compound  space group  theory  remark  energy of mixing ΔE_mix (reference states: RuAl and NiAl, both in space group Pm3̄m) [meV per atom]
NiRu2Al3  P-3m1  PW91  doubtful: it includes the strain energy of another functional's geometry  -57.78